Calculated properties

According to HSE06 (partly with r²SCAN force constants) + T-matrix and Boltzmann transport, substitutional sulfur in diamond cubic Si (Fd3̄m) (defects of charge +2 at 1×10²⁰ cm⁻³, 300 K, single-mode relaxation time approximation, no scattering by free electrons or holes) (remark: the same calculation in r2SCAN missed its lab check on dopants that give free carriers; from a small supercell, whose images affect the defect strongly) has a frequency up to which the spectral thermal conductivity integrates to 50% of κ_lat of 2.1 THz and a phonon MFP Λ at κ_cum/κL = 50% of 1100 nm.